Na$_2$AgAsS$_4$ (Pmn2$_1$, orthorhombic) was studied in LDA, where its calculated bandgap equals 1.32 eV.

A slab cut parallel to the (0001) plane of HfSi$_2$ (thickness ≈ 11 Å, Zr substituted for the outermost Hf) was studied in r²SCAN (remark: doubtful), where its density of states N(E) averaged over approximately E$_F$ ± 0.2 eV equals 0.344 states/eV per atom.